According to r2SCAN+rVV10, CuGaSeTe (R3m) (remark: metallic, and in good metals electrons carry most of the heat) has a ratio of bulk to shear moduli (K/G) of 3.46, a speed of sound (longitudinal) of 3.85 km s⁻¹, a transverse elastic wave velocity vt of 1.76 km s⁻¹, an average acoustic velocity of 1.98 km s⁻¹, a characteristic Debye temperature Θ of 203 K and a glass limit of κ_lat of 0.48 W/(m·K).
According to r2SCAN, Au3SiSn2 (C2/c) has an EFG Vzz (Sn) of -13.2 ×10²¹ V/m², a Sn-site field-gradient asymmetry parameter of 0.19, an EFG Vzz (Si) of -4.12 ×10²¹ V/m² and a Si-site field-gradient asymmetry parameter of 0.46.
At the r2SCAN level, (H3O)2KAlF6 (Pa-3) shows a hydrogen 1s occupation number per atom of 0.4, a H 1s-band center vs. VBM (occupied states) of -6.50 eV, a fluorine 2p occupation number per atom of 5.7 and a F 2p-band center vs. VBM (occupied states) of -1.27 eV.
According to r2SCAN, KIr2O6 (P-31m) has an E_f of -0.99 eV/atom.